Y<sub>2</sub>TaBiO<sub>8</sub> [#119] was studied in PBEsol, where its energy of mixing ΔE<sub>mix</sub> (reference states: YBiO<sub>4</sub> and YTaO<sub>4</sub>, both in space group I41/amd) equals 9.583 meV atom⁻¹.